First-principles data

Compound & Space group & System & Functional & Remark & Computed band gap [eV] & experimental value \\
\hline
RuV$_{7}$ & Im-3m & - & PBEsol & - & 0.00 & - \\
Ti4AlGeC2 & P-6m2 & - & HSE06 & - & 0.00 & - \\
La2Ni2O7 & Fd-3m & - & PBEsol & doubtful: the gap is so narrow that the bands may be crossed or inverted & 0.03 & - \\
AlScLu$_{2}$O$_{6}$ & C2/m & uniaxially strained by -3% along [010] & DD-r²SCANH & - & 6.53 & - \\
NbZr$_{2}$HfS$_{8}$ & C222 & - & MS1 & - & 0.00 & - \\
VN & I4/mmm & - & PBEsol+DMFT & - & 0.00 & VN (NaCl type, Fm-3m): band gap = 0 eV (a metal, no gap) \\
VHf$_{2}$S$_{4}$Te$_{2}$ & P3m1 & - & HSEsol & - & 0.00 & - \\
NiPSiO & Pmc2$_{1}$ & - & r2SCAN & - & 0.00 & - \\
Cs3RhF6 & C2/m & +1% uniaxial strain along [010] & optPBE-vdW & - & 2.24 & - \\
Pd3TaTeSe7 & Pm & - & LDA & - & 0.00 & - \\
GaIn$_{4}$P$_{4}$Sb & Imm2 & - & r2SCAN & - & 0.44 & - \\
Cs2AgBiCl6 & P4/mmm & P4/mmm order with 67% unlike pairs & HSE06 & - & 1.35 & Cs2AgBiCl6 (double perovskite, Fm-3m): band gap = 2.77 eV \\